{"formula": "ZrTiN2", "sg": "No. 166", "case": "neutral Zr antisite on the Ti site (ZrTi), 28-atom cell", "xc": "PBE", "average outward breathing displacement of the defect's nearest neighbours [Å]": 0.052, "maximum host-atom displacement Δr_max [Å]": 0.053}
{"formula": "L11 PtPd", "sg": "No. 166", "case": "neutral Pd vacancy (VPd), 32-atom cell", "xc": "PBEsol", "average outward breathing displacement of the defect's nearest neighbours [Å]": -0.056, "maximum host-atom displacement Δr_max [Å]": 0.061}
{"formula": "Sb6SSe2Te6", "sg": "Cm", "case": "neutral Sb-on-Te antisite (site 1 of 4), 30-atom cell", "xc": "r2SCAN+D3(BJ)", "average outward breathing displacement of the defect's nearest neighbours [Å]": -0.100, "maximum host-atom displacement Δr_max [Å]": 0.203}
{"formula": "MgHfTa2O8", "sg": "No. 5", "case": "neutral Ta vacancy (VTa) (site 1 of 2), 24-atom cell", "xc": "PBE", "average outward breathing displacement of the defect's nearest neighbours [Å]": 0.374, "maximum host-atom displacement Δr_max [Å]": 0.461}
{"formula": "InGa2As2Sb", "sg": "No. 156", "case": "neutral Ga antisite on the In site (GaIn), 24-atom cell", "xc": "LDA", "average outward breathing displacement of the defect's nearest neighbours [Å]": -0.125, "maximum host-atom displacement Δr_max [Å]": 0.143}
{"formula": "L12-ordered CoNi3", "case": "neutral Ni vacancy (VNi), 32-atom cell", "xc": "r2SCAN", "remark": "doubtful: the cells may be in different spin or electronic states, so their differences needn't come from the stated change", "average outward breathing displacement of the defect's nearest neighbours [Å]": -0.033, "maximum host-atom displacement Δr_max [Å]": 0.087}
{"formula": "Ge5Si11", "sg": "No. 6", "case": "neutral Si antisite on the Ge site (SiGe) (site 2 of 5), 32-atom cell", "xc": "PBE", "average outward breathing displacement of the defect's nearest neighbours [Å]": -0.038, "maximum host-atom displacement Δr_max [Å]": 0.047}
{"formula": "HfCoNiSi2", "sg": "No. 119", "case": "neutral Hf vacancy (VHf), 25-atom cell", "xc": "PBE", "average outward breathing displacement of the defect's nearest neighbours [Å]": -0.002, "maximum host-atom displacement Δr_max [Å]": 0.068}
{"formula": "InGa4AlAs6", "sg": "No. 156", "case": "neutral Al antisite on the As site (AlAs) (site 3 of 6), 36-atom cell", "xc": "PBEsol", "average outward breathing displacement of the defect's nearest neighbours [Å]": 0.018, "maximum host-atom displacement Δr_max [Å]": 0.268}
{"formula": "InAlPSb", "sg": "No. 25", "case": "neutral Sb vacancy (VSb), 32-atom cell", "xc": "PBE", "average outward breathing displacement of the defect's nearest neighbours [Å]": -0.251, "maximum host-atom displacement Δr_max [Å]": 0.619}
{"formula": "InFeO3", "sg": "P63/mmc", "case": "neutral Fe-on-In antisite, 30-atom cell", "xc": "LDA", "average outward breathing displacement of the defect's nearest neighbours [Å]": -0.219, "maximum host-atom displacement Δr_max [Å]": 0.222}
{"formula": "B2NP", "sg": "P3m1", "case": "neutral P vacancy, 36-atom cell", "xc": "r2SCAN", "average outward breathing displacement of the defect's nearest neighbours [Å]": -0.166, "maximum host-atom displacement Δr_max [Å]": 0.307}
{"formula": "Y2Sc2InN5", "sg": "No. 8", "case": "neutral In antisite on the Sc site (InSc) (site 1 of 2), 30-atom cell", "xc": "PBEsol", "average outward breathing displacement of the defect's nearest neighbours [Å]": 0.073, "maximum host-atom displacement Δr_max [Å]": 0.094}
{"formula": "MgZn5O6", "sg": "No. 157", "case": "neutral Mg antisite on the Zn site (MgZn) (site 2 of 2), 36-atom cell", "xc": "PBE", "average outward breathing displacement of the defect's nearest neighbours [Å]": -0.020, "maximum host-atom displacement Δr_max [Å]": 0.033}
{"formula": "MgZn2O3", "sg": "P31m", "case": "neutral Zn vacancy (site 2 of 2), 36-atom cell", "xc": "PBEsol", "average outward breathing displacement of the defect's nearest neighbours [Å]": 0.185, "maximum host-atom displacement Δr_max [Å]": 0.195}
{"formula": "InGaN2", "sg": "P3m1", "case": "neutral In-on-Ga antisite, 36-atom cell", "xc": "PBEsol", "average outward breathing displacement of the defect's nearest neighbours [Å]": 0.151, "maximum host-atom displacement Δr_max [Å]": 0.154}
{"formula": "Ti2SiGe", "sg": "No. 47", "case": "neutral Si vacancy (VSi), 32-atom cell", "xc": "PBEsol", "average outward breathing displacement of the defect's nearest neighbours [Å]": -0.019, "maximum host-atom displacement Δr_max [Å]": 0.098}
{"formula": "SnSiGe2", "sg": "No. 1", "case": "neutral Ge antisite on the Si site (GeSi) (site 1 of 3), 24-atom cell", "xc": "LDA", "average outward breathing displacement of the defect's nearest neighbours [Å]": 0.037, "maximum host-atom displacement Δr_max [Å]": 0.043}
{"formula": "Mg2CdZn2O5", "sg": "No. 8", "case": "neutral O vacancy (VO) (next to 4 Mg), 30-atom cell", "xc": "PBE", "average outward breathing displacement of the defect's nearest neighbours [Å]": 0.071, "maximum host-atom displacement Δr_max [Å]": 0.076}
{"formula": "K4BePAs", "sg": "No. 160", "case": "neutral Be antisite on the P site (BeP), 28-atom cell", "xc": "PBE", "average outward breathing displacement of the defect's nearest neighbours [Å]": 0.099, "maximum host-atom displacement Δr_max [Å]": 0.110}
{"formula": "Sn6As3I2Cl", "sg": "C2/m", "case": "neutral Sn-on-I antisite, 36-atom cell", "xc": "PBE", "average outward breathing displacement of the defect's nearest neighbours [Å]": -0.195, "maximum host-atom displacement Δr_max [Å]": 0.502}
{"formula": "4H-silicon carbide", "case": "neutral C antisite on the Si site (CSi) (site 2 of 2), 32-atom cell", "xc": "PBE", "average outward breathing displacement of the defect's nearest neighbours [Å]": -0.184, "maximum host-atom displacement Δr_max [Å]": 0.214}
{"formula": "TaMoS4", "sg": "No. 187", "case": "neutral Mo antisite on the S site (MoS) (next to 3 Mo), 24-atom cell", "xc": "rev-vdW-DF2", "average outward breathing displacement of the defect's nearest neighbours [Å]": -0.159, "maximum host-atom displacement Δr_max [Å]": 0.282}
{"formula": "zinc oxide", "case": "neutral O vacancy (VO), 36-atom cell", "xc": "PBE", "average outward breathing displacement of the defect's nearest neighbours [Å]": -0.185, "maximum host-atom displacement Δr_max [Å]": 0.222}
{"formula": "Y2AlN3", "sg": "No. 146", "case": "neutral N vacancy (VN) (next to 1 Al and 3 Y), 24-atom cell", "xc": "PBEsol", "average outward breathing displacement of the defect's nearest neighbours [Å]": -0.035, "maximum host-atom displacement Δr_max [Å]": 0.106}
{"formula": "In2GaS4", "sg": "No. 156", "case": "neutral In vacancy (VIn) (4-fold site), 28-atom cell", "xc": "r2SCAN+D3(BJ)", "average outward breathing displacement of the defect's nearest neighbours [Å]": -0.263, "maximum host-atom displacement Δr_max [Å]": 0.452}
{"formula": "theta-alumina", "case": "neutral O vacancy (VO) (site 3 of 3), 30-atom cell", "xc": "PBEsol", "average outward breathing displacement of the defect's nearest neighbours [Å]": -0.030, "maximum host-atom displacement Δr_max [Å]": 0.201}
{"formula": "MgAg2", "sg": "No. 12", "case": "neutral Ag vacancy (VAg) (site 2 of 3), 36-atom cell", "xc": "PBE", "average outward breathing displacement of the defect's nearest neighbours [Å]": -0.029, "maximum host-atom displacement Δr_max [Å]": 0.138}
{"formula": "In2PSb", "sg": "No. 115", "case": "neutral Sb vacancy (VSb), 32-atom cell", "xc": "PBEsol", "average outward breathing displacement of the defect's nearest neighbours [Å]": -0.470, "maximum host-atom displacement Δr_max [Å]": 0.670}
{"formula": "MgCdZn2S4", "sg": "No. 38", "case": "neutral Cd vacancy (VCd), 32-atom cell", "xc": "PBEsol", "average outward breathing displacement of the defect's nearest neighbours [Å]": -0.161, "maximum host-atom displacement Δr_max [Å]": 0.167}
{"formula": "ThCr2Si2-type BaPd2As2", "sg": "I4/mmm", "case": "neutral Ba vacancy, 25-atom cell", "xc": "PBE", "average outward breathing displacement of the defect's nearest neighbours [Å]": 0.005, "maximum host-atom displacement Δr_max [Å]": 0.099}
{"formula": "ZrGe5N8", "sg": "No. 166", "case": "neutral Zr antisite on the Ge site (ZrGe) (4-fold site), 28-atom cell", "xc": "LDA", "average outward breathing displacement of the defect's nearest neighbours [Å]": 0.124, "maximum host-atom displacement Δr_max [Å]": 0.188}